formula	space group	method	total magnetic moment per atom [Bohr magnetons per atom]
LiMg2AuF8	P1, No. 1	r2SCAN	0.00
SrCu2O4	I41/a, No. 88	PBE	0.00